We ran DD-PBE0 on HSE06 geometries on Mg<sub>Si</sub> in β-carborundum (3C polytype, charge +1, spin 3/2, about Td symmetry, nucleus: Si with 4 C at 1.88 Å, 4.61 Å from the atom with the most spin, mean of 12 alike) and found that its local spin population from Voronoi analysis is 0.005 electrons.
When Ga<sub>As</sub>-Zn<sub>Ga</sub> in zincblende gallium(III) arsenide (charge 0, spin 1/2, about Cs symmetry, nucleus: As with 4 Ga at 2.45 to 2.46 Å, 8.03 Å from the atom with the most spin, mean of 2 alike) is calculated with r2SCAN on HSE06 geometries (remark: probably depends on the cell's size), the local spin population from Voronoi analysis is 0.022 electrons.
We ran DD-PBE0 on HSE06 geometries on Au<sub>Si</sub>-Li<sub>i</sub> in diamond cubic elemental silicon (charge 0, spin 1, about C3v symmetry, nucleus: Si with 3 Si at 2.33 Å and 1 Au at 2.36 Å, 2.36 Å from the atom with the most spin) (remark: the ground state is unsure) and found that its local spin population from Voronoi analysis is 0.024 electrons.
We ran PBEsol on HSE06 geometries on Nb<sub>Hf</sub>-Sr<sub>Hf</sub> in monoclinic hafnium dioxide [P2<sub>1</sub>/c, No. 14] (charge -2, spin 1/2, about C1 symmetry, nucleus: Hf with 7 O at 2.07 to 2.26 Å, 3.43 Å from the atom with the most spin) and found that its local spin population from Voronoi analysis is 0.013 electrons.